formula; space group; functional; formation energy from the elements [eV/atom]
TaReTe; No. 216; r2SCAN meta-GGA; 0.11
ScTi2Os3; P4/mmm; DFT (PBEsol); -0.58
CdZnS₄; No. 14; HSEsol; -0.48
CuAu₂TaTe₄; No. 86; r2SCAN meta-GGA; -0.14
Rb₄Re₂O₉; No. 1; r2SCAN0; -1.89
potassium diselenide; No. 189; r2SCAN+rVV10; -1.11
CAsOF7; P21/c; rev-vdW-DF2; -1.90
Ti₄Fe₃Co; No. 229; r2SCAN meta-GGA; -0.27
CsTiBO₄; No. 216; r2SCAN meta-GGA; -2.80
Pd₃As₂Se; No. 194; r2SCAN meta-GGA; -0.30
PtTe; No. 166; r2SCAN+rVV10; -0.37
TiB2O5; Amm2; r2SCANh; -2.70
rock-salt zirconium monophosphide; -; r2SCAN meta-GGA; -1.51
BaSrMgWN₄; No. 11; r2SCAN meta-GGA; -1.15
TiWO₄; No. 12; r2SCAN+rVV10; -2.74
CdZnInSbTe₂; No. 8; r2SCAN+rVV10; -0.38
Pd₂ZrS₄; No. 88; r2SCAN meta-GGA; -1.00
Mg₂Zn₃Ti₅O₁₅; No. 148; r2SCAN+U; -2.90
LuHfCN; No. 123; r2SCAN meta-GGA; -1.51
ScNb₃O₆; No. 182; HSE06 hybrid DFT; -2.83
Mg₂PdZnGe₂; No. 115; r2SCAN meta-GGA; -0.33
HfTa₂ON₄; No. 63; r2SCAN meta-GGA; -1.81
AgBiO₂; No. 7; optB86b-vdW; -0.85
Ba₂PbSbO₆; No. 148; r2SCAN meta-GGA; -2.17